First-principles data

Compound & Symmetry & Case & Functional & Remark & top zone-centre optical mode [cm⁻¹] \\
\hline
F$_6$YZr & Fm$\bar{3}$m & ε_[110] = +0.5%, uniaxial & PBEsol & without LO-TO splitting & 533 \\
AsBaBrCa & R$\bar{3}$m & - & PBEsol & without LO-TO splitting & 202 \\
Nb$_2$Pt & I4/mcm & under biaxial strain of -0.8% in the (001) plane & r²SCAN & without LO-TO splitting & 262 \\
TeO3 & R-3c & - & r²SCAN & without LO-TO splitting & 860 \\